compound  space group  theory  remark  alloy formation enthalpy from the Cmcm parent compounds BaScAuTe₃ and BaLuAuTe₃ [meV atom⁻¹]
Ba2LuScAu2Te6  C2/m  optPBE-vdW  doubtful: the cell and its end members may not have kept one structure  -0.186